Q: What does r2SCAN+U give for triclinic V<sub>3</sub>Mo(PO<sub>4</sub>)<sub>6</sub> (space group P1)?
A: The electron occupation of the 2p subshell per oxygen atom is 4.9 and the centroid of the occupied O 2p PDOS (E<sub>VBM</sub> = 0) is -4.17 eV.

Q: What does DFT (r2SCAN) give for Sr5Ge2 (space group C2/c)?
A: The electron occupation of the 4s subshell per germanium atom is 1.8, the Ge 4s-band center vs. E<sub>F</sub> (occupied states) is -7.73 eV, the electron occupation of the 4p subshell per germanium atom is 4.4 and the Ge 4p-band center vs. E<sub>F</sub> (occupied states) is -1.43 eV.

Task: estimate the DFT (r2SCAN) result for Ag6(TeO6)(O2) (space group R-3).
Answer: electron occupation of the 2p subshell per oxygen atom 4.8 and centroid of the occupied O 2p PDOS (E<sub>VBM</sub> = 0) -4.31 eV

Task: estimate the r2SCAN+rVV10 result for Yb2Se3 (space group Fddd).
Answer: electron occupation of the 5d subshell per ytterbium atom 1.9, electron occupation of the 4f subshell per ytterbium atom 13.3, Yb 4f-band center vs. E<sub>F</sub> (occupied states) -1.45 eV, electron occupation of the 4p subshell per selenium atom 4.5 and Se 4p-band center vs. E<sub>F</sub> (occupied states) -1.76 eV

Task: estimate the DFT (r2SCAN) result for orthorhombic NaCoNp<sub>2</sub>S<sub>4</sub> (space group Cmcm).
Answer: electron occupation of the 3d subshell per cobalt atom 7.7, centroid of the occupied Co 3d PDOS (E<sub>VBM</sub> = 0) -2.41 eV, electron occupation of the 6d subshell per neptunium atom 2.1, electron occupation of the 5f subshell per neptunium atom 4.2, centroid of the occupied Np 5f PDOS (E<sub>VBM</sub> = 0) -0.94 eV and electron occupation of the 3p subshell per sulfur atom 4.7

Q: What does r2SCAN+rVV10 give for tetragonal AgCmSe<sub>2</sub> (space group P-42<sub>1</sub>m)?
A: The electron occupation of the 4d subshell per silver atom is 9.8, the centroid of the occupied Ag 4d PDOS (E<sub>VBM</sub> = 0) is -3.64 eV, the Cm 6d PDOS per atom integrated over occupied states is 1.9, the Cm 5f PDOS per atom integrated over occupied states is 7.2, the occupied Cm 5f band center relative to the VBM is -3.02 eV and the electron occupation of the 4p subshell per selenium atom is 4.6.

Task: estimate the DFT (r2SCAN) result for Sc4GaBiO (space group Cmcm).
Answer: electron occupation of the 3d subshell per scandium atom 1.8, Sc 3d-band center vs. E<sub>F</sub> (occupied states) -2.17 eV, electron occupation of the 4s subshell per gallium atom 1.3, Ga 4s-band center vs. E<sub>F</sub> (occupied states) -6.50 eV, electron occupation of the 4p subshell per gallium atom 2.9 and Ga 4p-band center vs. E<sub>F</sub> (occupied states) -1.77 eV

Task: estimate the DFT (r2SCAN) result for hexagonal Cu<sub>3</sub>Au (space group P6<sub>3</sub>/mmc).
Answer: electron occupation of the 3d subshell per copper atom 9.8, Cu 3d-band center vs. E<sub>F</sub> (occupied states) -2.73 eV, electron occupation of the 5d subshell per gold atom 9.7 and Au 5d-band center vs. E<sub>F</sub> (occupied states) -5.16 eV

Task: estimate the DFT (r2SCAN) result for orthorhombic CePdGa<sub>3</sub> (space group Cmcm).
Answer: electron occupation of the 5d subshell per cerium atom 2.1, Ce 5d-band center vs. E<sub>F</sub> (occupied states) -2.54 eV, electron occupation of the 4f subshell per cerium atom 1.2, Ce 4f-band center vs. E<sub>F</sub> (occupied states) -0.40 eV, electron occupation of the 4d subshell per palladium atom 9.2 and Pd 4d-band center vs. E<sub>F</sub> (occupied states) -3.63 eV

Task: estimate the r2SCAN+rVV10 result for monoclinic MnTaS<sub>4</sub> (space group P2/m).
Answer: electron occupation of the 3d subshell per manganese atom 5.3, Mn 3d-band center vs. E<sub>F</sub> (occupied states) -3.73 eV, electron occupation of the 5d subshell per tantalum atom 3.6, electron occupation of the 3p subshell per sulfur atom 4.5 and S 3p-band center vs. E<sub>F</sub> (occupied states) -3.55 eV

Q: What does DFT (r2SCAN) give for orthorhombic Sr<sub>3</sub>Pd<sub>2</sub>Ag<sub>3</sub> (space group Cmcm)?
A: The electron occupation of the 4d subshell per palladium atom is 9.7, the Pd 4d-band center vs. E<sub>F</sub> (occupied states) is -2.30 eV, the electron occupation of the 4d subshell per silver atom is 9.9 and the Ag 4d-band center vs. E<sub>F</sub> (occupied states) is -4.87 eV.

Q: What does DFT (r2SCAN) give for rhombohedral Sc<sub>4</sub>Rh<sub>2</sub>Ag (space group R-3m)?
A: The electron occupation of the 3d subshell per scandium atom is 1.8, the Sc 3d-band center vs. E<sub>F</sub> (occupied states) is -1.96 eV, the electron occupation of the 4d subshell per rhodium atom is 8.5, the Rh 4d-band center vs. E<sub>F</sub> (occupied states) is -2.79 eV, the electron occupation of the 4d subshell per silver atom is 9.7 and the Ag 4d-band center vs. E<sub>F</sub> (occupied states) is -5.79 eV.

Task: estimate the r2SCAN+rVV10 result for LiTlPbCl6 (space group P-31c).
Answer: electron occupation of the 3p subshell per chlorine atom 5.5 and centroid of the occupied Cl 3p PDOS (E<sub>VBM</sub> = 0) -1.73 eV

Task: estimate the DFT (r2SCAN) result for orthorhombic Ca<sub>3</sub>Zn<sub>9</sub>Ge<sub>2</sub> (space group Immm).
Answer: electron occupation of the 3d subshell per zinc atom 10, Zn 3d-band center vs. E<sub>F</sub> (occupied states) -7.58 eV, electron occupation of the 4s subshell per germanium atom 1.8, Ge 4s-band center vs. E<sub>F</sub> (occupied states) -8.63 eV, electron occupation of the 4p subshell per germanium atom 4.1 and Ge 4p-band center vs. E<sub>F</sub> (occupied states) -3.12 eV

Task: estimate the DFT (r2SCAN) result for orthorhombic CaMgPtSn (space group Amm2).
Answer: electron occupation of the 5d subshell per platinum atom 9.3, Pt 5d-band center vs. E<sub>F</sub> (occupied states) -3.48 eV, electron occupation of the 5s subshell per tin atom 1.6, Sn 5s-band center vs. E<sub>F</sub> (occupied states) -7.61 eV, electron occupation of the 5p subshell per tin atom 3.5 and Sn 5p-band center vs. E<sub>F</sub> (occupied states) -2.89 eV

Task: estimate the r2SCAN+U+rVV10 result for triclinic TlPbMnCl<sub>6</sub> (space group P1).
Answer: electron occupation of the 3d subshell per manganese atom 5.1, centroid of the occupied Mn 3d PDOS (E<sub>VBM</sub> = 0) -3.71 eV, electron occupation of the 3p subshell per chlorine atom 5.4 and centroid of the occupied Cl 3p PDOS (E<sub>VBM</sub> = 0) -2.02 eV

Task: estimate the DFT (r2SCAN) result for monoclinic PbPdSi(P<sub>2</sub>O<sub>7</sub>)<sub>2</sub> (space group P2<sub>1</sub>/m).
Answer: electron occupation of the 6s subshell per lead atom 1.9, centroid of the occupied Pb 6s PDOS (E<sub>VBM</sub> = 0) -5.62 eV, electron occupation of the 6p subshell per lead atom 0.8, centroid of the occupied Pb 6p PDOS (E<sub>VBM</sub> = 0) -4.12 eV, electron occupation of the 4d subshell per palladium atom 8.6 and centroid of the occupied Pd 4d PDOS (E<sub>VBM</sub> = 0) -1.35 eV

Task: estimate the DFT (r2SCAN) result for cubic Sm<sub>2</sub>Ti<sub>2</sub>O<sub>7</sub> (samarium dititanate) (space group Fd-3m).
Answer: electron occupation of the 5d subshell per samarium atom 1.2, centroid of the occupied Sm 5d PDOS (E<sub>VBM</sub> = 0) -2.83 eV, electron occupation of the 3d subshell per titanium atom 1.9, centroid of the occupied Ti 3d PDOS (E<sub>VBM</sub> = 0) -3.00 eV, electron occupation of the 2p subshell per oxygen atom 4.9 and centroid of the occupied O 2p PDOS (E<sub>VBM</sub> = 0) -2.10 eV

Task: estimate the r2SCAN+rVV10 result for Tl2PrSmS4 (space group P2/m).
Answer: electron occupation of the 6s subshell per thallium atom 1.9, centroid of the occupied Tl 6s PDOS (E<sub>VBM</sub> = 0) -4.48 eV, electron occupation of the 6p subshell per thallium atom 0.9, electron occupation of the 5d subshell per praseodymium atom 1.8, electron occupation of the 5d subshell per samarium atom 1.8 and electron occupation of the 3p subshell per sulfur atom 4.7

Task: estimate the r2SCAN+rVV10 result for monoclinic InTeCl (indium telluride chloride) (space group P2<sub>1</sub>/c).
Answer: electron occupation of the 5s subshell per indium atom 1.1, centroid of the occupied In 5s PDOS (E<sub>VBM</sub> = 0) -5.42 eV, electron occupation of the 5p subshell per indium atom 1.6, electron occupation of the 5s subshell per tellurium atom 1.7, centroid of the occupied Te 5s PDOS (E<sub>VBM</sub> = 0) -10.25 eV and electron occupation of the 5p subshell per tellurium atom 4.2

Task: estimate the DFT (r2SCAN) result for BaCaPd2Zn2 (space group P-3m1).
Answer: electron occupation of the 5p subshell per barium atom 6.0, Ba 5p-band center vs. E<sub>F</sub> (occupied states) -13.98 eV, electron occupation of the 4d subshell per palladium atom 9.7, Pd 4d-band center vs. E<sub>F</sub> (occupied states) -2.95 eV, electron occupation of the 3d subshell per zinc atom 10 and Zn 3d-band center vs. E<sub>F</sub> (occupied states) -7.43 eV

Q: What does DFT (r2SCAN) give for monoclinic Pt<sub>3</sub>BBi (space group C2/m)?
A: The electron occupation of the 5d subshell per platinum atom is 8.9, the Pt 5d-band center vs. E<sub>F</sub> (occupied states) is -3.73 eV, the electron occupation of the 2p subshell per boron atom is 2.5, the B 2p-band center vs. E<sub>F</sub> (occupied states) is -5.36 eV, the electron occupation of the 6s subshell per bismuth atom is 1.9 and the Bi 6s-band center vs. E<sub>F</sub> (occupied states) is -11.17 eV.

Q: What does DFT (r2SCAN) give for monoclinic KGeBS<sub>4</sub> (space group P2<sub>1</sub>)?
A: The electron occupation of the 3p subshell per potassium atom is 6.0, the centroid of the occupied K 3p PDOS (E<sub>VBM</sub> = 0) is -13.10 eV, the electron occupation of the 4s subshell per germanium atom is 1.2, the centroid of the occupied Ge 4s PDOS (E<sub>VBM</sub> = 0) is -10.03 eV, the electron occupation of the 4p subshell per germanium atom is 2.2 and the electron occupation of the 2p subshell per boron atom is 2.3.

Q: What does DFT (r2SCAN) give for monoclinic Er<sub>5</sub>Co<sub>4</sub>Si<sub>14</sub> (space group P2<sub>1</sub>/c)?
A: The electron occupation of the 5d subshell per erbium atom is 2.4, the Er 5d-band center vs. E<sub>F</sub> (occupied states) is -3.13 eV, the electron occupation of the 3d subshell per cobalt atom is 8.0, the Co 3d-band center vs. E<sub>F</sub> (occupied states) is -2.22 eV, the electron occupation of the 3p subshell per silicon atom is 2.8 and the Si 3p-band center vs. E<sub>F</sub> (occupied states) is -3.83 eV.

Q: What does r2SCAN+U give for Cu2ZnTeO6 (space group C2/c)?
A: The electron occupation of the 3d subshell per copper atom is 9.2, the centroid of the occupied Cu 3d PDOS (E<sub>VBM</sub> = 0) is -3.28 eV, the electron occupation of the 3d subshell per zinc atom is 9.9, the centroid of the occupied Zn 3d PDOS (E<sub>VBM</sub> = 0) is -4.61 eV, the electron occupation of the 5s subshell per tellurium atom is 0.7 and the centroid of the occupied Te 5s PDOS (E<sub>VBM</sub> = 0) is -10.01 eV.

Q: What does r2SCAN+U give for monoclinic RbV<sub>2</sub>WO<sub>8</sub> (space group C2/m)?
A: The electron occupation of the 4p subshell per rubidium atom is 6.0, the Rb 4p-band center vs. E<sub>F</sub> (occupied states) is -10.67 eV, the electron occupation of the 3d subshell per vanadium atom is 2.9, the V 3d-band center vs. E<sub>F</sub> (occupied states) is -5.35 eV, the electron occupation of the 5d subshell per tungsten atom is 3.1 and the W 5d-band center vs. E<sub>F</sub> (occupied states) is -6.23 eV.

Task: estimate the DFT (r2SCAN) result for tetragonal HfRh<sub>5</sub>Zn<sub>4</sub> (space group P4/mmm).
Answer: electron occupation of the 5d subshell per hafnium atom 2.9, Hf 5d-band center vs. E<sub>F</sub> (occupied states) -3.38 eV, electron occupation of the 4d subshell per rhodium atom 8.6, Rh 4d-band center vs. E<sub>F</sub> (occupied states) -2.31 eV, electron occupation of the 3d subshell per zinc atom 10 and Zn 3d-band center vs. E<sub>F</sub> (occupied states) -6.84 eV

Q: What does r2SCAN+rVV10 give for orthorhombic LaYbSe<sub>3</sub> (space group Cmcm)?
A: The electron occupation of the 4p subshell per selenium atom is 4.6 and the Se 4p-band center vs. E<sub>F</sub> (occupied states) is -1.91 eV.

Task: estimate the r2SCAN+U+rVV10 result for trigonal Bi<sub>3</sub>Mn<sub>4</sub>O<sub>12</sub>(NO<sub>3</sub>) (bismuth manganese oxynitrate) (space group P312).
Answer: electron occupation of the 6s subshell per bismuth atom 1.7, centroid of the occupied Bi 6s PDOS (E<sub>VBM</sub> = 0) -8.70 eV, electron occupation of the 6p subshell per bismuth atom 1.3, centroid of the occupied Bi 6p PDOS (E<sub>VBM</sub> = 0) -4.43 eV, electron occupation of the 3d subshell per manganese atom 4.8 and centroid of the occupied Mn 3d PDOS (E<sub>VBM</sub> = 0) -4.46 eV

Q: What does r2SCAN+rVV10 give for trigonal NaInZrBr<sub>6</sub> (space group P-31c)?
A: The electron occupation of the 5s subshell per indium atom is 1.9, the centroid of the occupied In 5s PDOS (E<sub>VBM</sub> = 0) is -2.50 eV, the electron occupation of the 5p subshell per indium atom is 0.8, the electron occupation of the 4d subshell per zirconium atom is 2.5, the electron occupation of the 4p subshell per bromine atom is 5.4 and the centroid of the occupied Br 4p PDOS (E<sub>VBM</sub> = 0) is -2.79 eV.

Q: What does DFT (r2SCAN) give for Y8IrIn3 (space group P63mc)?
A: The electron occupation of the 4d subshell per yttrium atom is 2.0, the Y 4d-band center vs. E<sub>F</sub> (occupied states) is -1.66 eV, the electron occupation of the 5d subshell per iridium atom is 7.9, the Ir 5d-band center vs. E<sub>F</sub> (occupied states) is -2.82 eV, the electron occupation of the 5s subshell per indium atom is 1.2 and the In 5s-band center vs. E<sub>F</sub> (occupied states) is -5.85 eV.

Task: estimate the DFT (r2SCAN) result for monoclinic Ni<sub>3</sub>GeSe<sub>5</sub> (space group P2/m).
Answer: electron occupation of the 3d subshell per nickel atom 8.7, Ni 3d-band center vs. E<sub>F</sub> (occupied states) -2.64 eV, electron occupation of the 4s subshell per germanium atom 1.7, Ge 4s-band center vs. E<sub>F</sub> (occupied states) -8.29 eV, electron occupation of the 4p subshell per germanium atom 2.5 and Ge 4p-band center vs. E<sub>F</sub> (occupied states) -3.51 eV